According to optB86b-vdW, BiTl₅Ge₂I₁₂ (space group R3) has a ΔH_f of -0.5 eV/atom. According to r2SCAN+rVV10, CsCaSb (space group P4/nmm) has a ΔH_f of -1.0 eV/atom. At the r2SCAN+rVV10 level, BeZnTe₂ (space group Pmc2₁) shows a ΔH_f of -0.5 eV/atom. At the r2SCAN+rVV10 level, SnZnAg₂S₄ (space group I4̄2m) shows a ΔH_f of -0.5 eV/atom. At the DFT-r2SCAN level, Pb2VO2F5 (space group P-1) shows a ΔH_f of -2.6 eV/atom. According to DFT-r2SCAN, OsTi₃Na₄O₁₂ (space group P2₁/c) has a ΔH_f of -2.3 eV/atom. According to DFT-PBEsol, Cd₅PtY₃ (space group P6̄) has a ΔH_f of -0.6 eV/atom. At the r2SCAN+rVV10 level, rhombohedral AlLiK₂F₆ (space group R3̄m) shows a ΔH_f of -3.5 eV/atom. At the DFT-r2SCAN level, Ni₄SiP₇ (space group P1) shows a ΔH_f of -0.3 eV/atom. At the rev-vdW-DF2 level, NbS₂ICl (space group P1̄) shows a ΔH_f of -0.9 eV/atom. According to r2SCAN+rVV10, Li2Rh4Bi3 (space group P63/mcm) has a ΔH_f of -0.2 eV/atom. According to DFT-r2SCAN, AlI₂O₆F (space group P4bm) has a ΔH_f of -1.2 eV/atom.